First-principles data

At the rigid-ion Morse (force field) level, ZnMgO2 [P-6m2] shows a volume of 11 Å³ per atom.

According to LAK, a neutral Li vacancy (site 1 of 5) in Li4Mg2SiSn [Cmm2] (32-atom cell) has a calculated gap between filled and empty levels of 0.000 eV.

According to DFT-PBE, a Mg dopant on an In site in InAs (with 6.25% magnesium) has a lattice constant a of 6.162 Å, a mean distance from the doped site to its 4 nearest neighbours of 2.624 Å and a change in volume per atom of -0.546 %.

According to DFT-PBE, the NbScSi2 (010) surface [Pmc21] (5.2 Å thick film) has a density of states within about 0.2 eV of the Fermi level of 0.954 states/eV per atom.